DFT results

HISS predicts that the (11-20) surface of Sc3Sb2S (P-3m1) (7.8 Å thick layer) has an average DOS within approximately ±0.2 eV of the Fermi level of 0.339 states/eV per atom. HSE06 hybrid DFT gives the (110) surface of K2NaIrH6 (Fm-3m) (11.3 Å thick layer) a slab thickness between the outermost nuclei of 10.73 Å and a smallest interatomic separation of 1.641 Å. r2SCAN meta-GGA gives the neutral v_{S} defect (next to 2 Pt and 1 V) in VPtS4 (C2/m) (36-atom cell, μ_i = μ_i(pure element)) (remark: doubtful: it includes the strain energy of another functional's geometry) an energy of formation of 1.29 eV. HSE06 hybrid DFT predicts that the Li_{Si} defect in Si2CN4 (Pc) (1 of 8 replaced) (remark: doubtful: the cell isn't fully relaxed) has a calculated maximum bandgap in the neighbourhood of the Fermi energy of 3.738 eV, a calculated E_LUMO − E_HOMO of 1.421 eV, a total magnetic moment per cell of 3 μB and a max. atomic spin moment m_s of 0.582 μB.